## monoclinic NaNbB2O6 (No. 9)
r2SCAN+rVV10 results
theoretical density: 3.21 g/cm3
formation energy ΔE_cp relative to the most competing phases: 63 meV atom⁻¹
energy of cohesion: 6.41 eV per atom

## tetragonal Zr2O2SeS (No. 99)
DFT (r2SCAN) results
theoretical density: 6.25 g/cm3
formation energy ΔE_cp relative to the most competing phases: 53 meV atom⁻¹
energy of cohesion: 6.42 eV per atom

## PdAs2 (P-1)
r2SCAN+rVV10 results
theoretical density: 7.40 g/cm3
energy of cohesion: 3.76 eV per atom
N(E_F): 0.214 per eV per atom
experimental value: PdAs2 (pyrite, Pa-3): density = 7.94 g/cm³ (298 K)

## Sr2CeTa2N6 (I4/mmm)
DFT (r2SCAN) results
theoretical density: 7.71 g/cm3
formation energy ΔE_cp relative to the most competing phases: -96 meV atom⁻¹
energy of cohesion: 6.28 eV per atom

## rhombohedral Ge2I3Br (No. 166)
r2SCAN+rVV10 results
theoretical density: 4.88 g/cm3
formation energy ΔE_cp relative to the most competing phases: 12 meV atom⁻¹
energy of cohesion: 2.69 eV per atom

## orthorhombic LaNiGa2 (No. 63)
DFT (r2SCAN) results
theoretical density: 7.08 g/cm3
formation energy ΔE_cp relative to the most competing phases: 8 meV atom⁻¹
energy of cohesion: 4.23 eV per atom
N(E_F): 0.76 per eV per atom

## hexagonal AlRhO3 (No. 194)
DFT (r2SCAN) results
theoretical density: 5.98 g/cm3
formation energy ΔE_cp relative to the most competing phases: 20 meV atom⁻¹
energy of cohesion: 5.59 eV per atom

## Dy(OH)2Cl (P21/m)
rev-vdW-DF2 results
theoretical density: 5.47 g/cm3
formation energy ΔE_cp relative to the most competing phases: -48 meV atom⁻¹